Q: What does r2SCAN give for Sc substituting for Ag in AgInTe2 (I-42d) (1 in 8)?
A: The lattice parameter a is 6.548 Å, the lattice parameter c is 12.99 Å, the mean dopant-site bond length (CN = 4) is 2.800 Å and the lattice volume change on a per-atom basis is 2.046 %.

Task: estimate the r2SCAN result for CaCr2O6 (C2/m).
Answer: lattice parameter a 10.47 Å, b-axis length 3.725 Å and lattice parameter c 6.766 Å

Q: What does r2SCAN give for the point defect $\mathrm{Ta_{Al}}$ (site 2 of 3) in FeAl$_6$ intermetallic (Cmcm) (substituted fraction x = 1/24)?
A: The lattice parameter a is 7.490 Å, the b-axis length is 6.430 Å, the lattice parameter c is 8.586 Å and the lattice volume change on a per-atom basis is 0.676 %.

Q: What does r2SCAN give for YNb$_3$Fe$_8$ intermetallic (P3m1)?
A: The lattice parameter a is 4.963 Å and the lattice parameter c is 8.128 Å.

Q: What does r2SCAN give for MgSnBi2 (I-42d)?
A: The lattice parameter a is 6.735 Å, the lattice parameter c is 13.30 Å, the crystal density is 6.174 g/cm^3, the mean nearest-neighbour (NN) spacing is 2.896 Å and the minimum interatomic distance is 2.888 Å.

Q: What does r2SCAN give for FeCo5 (Cmmm)?
A: The lattice parameter a is 3.509 Å, the b-axis length is 10.68 Å, the lattice parameter c is 3.515 Å, the crystal density is 8.834 g/cm^3, the mean nearest-neighbour (NN) spacing is 2.457 Å and the minimum interatomic distance is 2.439 Å.

Task: estimate the r2SCAN result for the point defect $\mathrm{Si_{C}}$ in vanadium carbide V$_3$C (Cmcm) (substituted fraction x = 1/6).
Answer: lattice parameter a 3.026 Å, b-axis length 8.537 Å, lattice parameter c 6.919 Å, mean dopant-site bond length (CN = 9) 2.380 Å and lattice volume change on a per-atom basis 4.196 %

Q: What does r2SCAN give for Sn substituting for Ta (site 2 of 2) in HfTa2NbC4 (Pmm2) (1 in 8)?
A: The lattice parameter a is 3.199 Å, the b-axis length is 4.524 Å, the lattice parameter c is 6.408 Å, the mean dopant-site bond length (CN = 6) is 2.288 Å and the lattice volume change on a per-atom basis is 1.204 %.